Calculated properties

As measured, GeO2 (phase not stated) has a formation enthalpy of -580 kJ/mol (298 K). PBE+D3 predicts that germanium oxide in P4₂/nmc has a formation energy per atom of -1.4 eV per atom.
PET-OMat-S (machine-learned potential) gives Ag₃H₄LiNi₂ in Amm2 a formation energy per atom of 0.1 eV per atom.
DFT-PBEsol gives CoGePt₃Si₃ in Pm a formation energy per atom of -0.7 eV per atom.
DFT (r2SCAN) gives Hf₂IPSi₂ in P4mm a formation energy per atom of -0.7 eV per atom.
PBE+D3(BJ) gives Ga₂In₂P₃Sb in Cmm2 (remark: doubtful: it includes the strain energy of another functional's geometry) a formation energy per atom of -0.2 eV per atom.
DFT-PBEsol gives Ag₂BiS₄Sb in C2/m a formation energy per atom of -0.2 eV per atom.
In experiments on MoC (phase not stated), the formation enthalpy is -28.5 kJ/mol, or -0.148 eV/atom (298.15 K). PET-OMat-S (machine-learned potential) predicts that γ'-molybdenum monocarbide in P6₃/mmc has a formation energy per atom of -0.1 eV per atom.
SevenNet-l3i5 (machine-learned potential) gives PtAuIn4 in R-3m a formation energy per atom of -0.4 eV per atom.
LAK gives cuprous aluminum chloride in Cmmm (remark: doubtful: it includes the strain energy of another functional's geometry) a formation energy per atom of -1.4 eV per atom.
PBE+D3 gives CuIMgP in P4/mmm a formation energy per atom of -0.1 eV per atom.
PET-OMat-S (machine-learned potential) gives Co₆Ge₃Si₃Zr in P6̄m2 a formation energy per atom of -0.5 eV per atom.
DFT-PBE predicts that CrMoN2 in R-3m (remark: not the ground state) has a formation energy per atom of -0.3 eV per atom.